First-principles data

compound; symmetry; method; remark; average Bader charge of Ni [e]; average Bader charge of Al [e]
Ni3Al; Pm-3m; r2SCAN meta-GGA; run without spin, though r2SCAN would give the crystal moments; -0.68; 2.03